First-principles data

Within DFT-r2SCAN, IrRhNi6 (No. 187) is found to have an ε2 at 0.5 eV excluding the intraband (Drude) term of 93, an ε2 at 0.75 eV excluding the intraband (Drude) term of 56, an ε2 at 1 eV excluding the intraband (Drude) term of 49, an ε2 at 1.25 eV excluding the intraband (Drude) term of 51, an ε2 at 1.5 eV excluding the intraband (Drude) term of 44 and an ε2 at 2 eV excluding the intraband (Drude) term of 27. AlMnY2C (No. 123) was studied in DFT-r2SCAN, where its ε2 at 0.5 eV excluding the intraband (Drude) term equals 12, its ε2 at 0.75 eV excluding the intraband (Drude) term equals 13, its ε2 at 1 eV excluding the intraband (Drude) term equals 28, its ε2 at 1.25 eV excluding the intraband (Drude) term equals 24, its ε2 at 1.5 eV excluding the intraband (Drude) term equals 18 and its ε2 at 2 eV excluding the intraband (Drude) term equals 19. Within DFT-r2SCAN, Ir2NbZrSr (No. 119) is found to have an ε2 at 3 eV excluding the intraband (Drude) term of 12 and an ε2 at 5 eV excluding the intraband (Drude) term of 12. Within DFT-r2SCAN, AlZr2Si (No. 11) is found to have an ε2 at 3 eV excluding the intraband (Drude) term of 14 and an ε2 at 5 eV excluding the intraband (Drude) term of 9.8.